orthorhombic ZnSnBi2 (#59) ([001] axis strained by +2%, remaining dimensions unchanged) was studied in MACE-MPA-0 (machine-learned potential), where its energy difference ΔE with respect to the unstrained lattice equals 2.036 meV per atom and its uniaxial stress σ (positive in tension) equals 1.140 GPa. Within EAM (force field), Ta (Im-3m) (+1.12% shear strain between [001] and [110]) is found to have an energy difference ΔE with respect to the unstrained lattice of 0.612 meV per atom and a shear stress component of 0.976 GPa.